First-principles data

formula  space group  method  DOS within ~0.4 eV of E_F [states/eV per atom]
Ta4V2Si5  C2/c  DFT-r2SCAN  0.509